## In2Ta4N5 (P-6m2)
r2SCAN+rVV10 results
net magnetic moment μ: 0.1 Bohr magnetons per atom

## ordered CdSn0.5Si0.5P2 (I-4, No. 82)
r²SCAN results
net magnetic moment μ: 0.0 Bohr magnetons per atom

## Mg4Co7Ge (P-3m1)
r²SCAN results
remark: the magnetic order is undecided
net magnetic moment μ: 0.0 Bohr magnetons per atom

## CaCo7Si3 (P4/nmm, No. 129)
r²SCAN results
remark: the magnetic order is undecided
net magnetic moment μ: 0.8 Bohr magnetons per atom